Ga6P5As (space group P31m) / PBEsol / lowest zone-center optical phonon frequency (negative if imaginary): 70.18 cm^-1
MoNiB2 (space group P2_1/m) / PBEsol / lowest zone-center optical phonon frequency (negative if imaginary): 154.6 cm^-1
LiBaBi (space group P6_3/mmc) / vdW-DF-cx / lowest zone-center optical phonon frequency (negative if imaginary): 46.50 cm^-1
CuAu2Te4 (space group C2/m) / PBEsol / lowest zone-center optical phonon frequency (negative if imaginary): 32.37 cm^-1
SrScCuSSe2 (space group Cmcm) / PET-MAD-S 1.6 (machine-learned potential) / lowest zone-center optical phonon frequency (negative if imaginary): 71.39 cm^-1
CoNi3Cu3 (space group R3m) / EAM (force field) / lowest zone-center optical phonon frequency (negative if imaginary): 55.91 cm^-1
RuRh2Pt (space group P4mm) / MACE-MPA-0 (machine-learned potential) / lowest zone-center optical phonon frequency (negative if imaginary): 108.8 cm^-1
Ti2Mo3Si4 (space group P2_1/c) / PET-OMAD-S (machine-learned potential) / lowest zone-center optical phonon frequency (negative if imaginary): 109.4 cm^-1
Nb5Mn (space group P4/mmm) / MACE-MPA-0 (machine-learned potential) / lowest zone-center optical phonon frequency (negative if imaginary): 68.16 cm^-1
Na5HCl4 (space group I4/mmm) / PBEsol / lowest zone-center optical phonon frequency (negative if imaginary): -65.17 cm^-1
Cr2Pt6B (space group Fm-3m) / PBEsol / lowest zone-center optical phonon frequency (negative if imaginary): 58.67 cm^-1
Ta3Te2 (space group I4/mmm) / rVV10 / lowest zone-center optical phonon frequency (negative if imaginary): 50.39 cm^-1
Ag7Cu (space group P4/mmm) / EAM (force field) / lowest zone-center optical phonon frequency (negative if imaginary): 43.33 cm^-1
Pb3S2Br2 (space group C2/m) / PBEsol / lowest zone-center optical phonon frequency (negative if imaginary): 41.77 cm^-1
NaAgF2 (space group R-3m) / PBEsol / lowest zone-center optical phonon frequency (negative if imaginary): 91.35 cm^-1
Ag2Cu7 (space group C2/m) / MACE-MPA-0 (machine-learned potential) / lowest zone-center optical phonon frequency (negative if imaginary): 68.03 cm^-1
CdGa4Sb4S (space group R3m) / MACE-MPA-0+D3(BJ) (machine-learned potential) / lowest zone-center optical phonon frequency (negative if imaginary): 28.44 cm^-1
HfPdSi (space group P-62m) / PET-OMat-S (machine-learned potential) / lowest zone-center optical phonon frequency (negative if imaginary): 85.65 cm^-1
TiPdIn (space group P-62m) / SevenNet-l3i5 (machine-learned potential) / lowest zone-center optical phonon frequency (negative if imaginary): 31.36 cm^-1
PtNi2Ge4 (space group R-3m) / PET-OMat-S (machine-learned potential) / lowest zone-center optical phonon frequency (negative if imaginary): 73.38 cm^-1
Ta3Mo3C4 (space group P4mm) / PBEsol / lowest zone-center optical phonon frequency (negative if imaginary): 71.40 cm^-1
BaRhIrSn2 (space group P4/nmm) / SevenNet-0 (machine-learned potential) / lowest zone-center optical phonon frequency (negative if imaginary): 24.67 cm^-1
YScIr (space group P-62m) / PBEsol / lowest zone-center optical phonon frequency (negative if imaginary): 55.07 cm^-1
ZrCuAl (space group P-62m) / PET-OMat-S (machine-learned potential) / lowest zone-center optical phonon frequency (negative if imaginary): 125.7 cm^-1